| crystal | space group | system | functional | remark | result |
|---|---|---|---|---|---|
| SrAgVO4 | P21/m | (010) surface, ending in O over SrAgVO2 | r²SCAN | - | displacement of surface oxygen atoms away from the middle of the slab -0.17 Å |
| α-CoSO₄ | - | (110)-oriented surface, top layer half a layer of Co, then O, from the bulk band edges | r²SCAN+U | - | electron affinity χ 3.49 eV |
| alpha-Fe₂O₃ | R3̄c | Fe_O + O_Fe antisite pair, charge: 0 | r²SCAN+U | ends as another defect, in which an exchanged atom lies far from the site that it was given | swap energy ΔE_swap for two nearby atoms 7.63 eV |
| cubic Ga₇AlAs₈ | F4̄3m | - | r²SCAN | - | shortest Al–As bond length 2.45 Å; shortest Ga–As bond length 2.45 Å |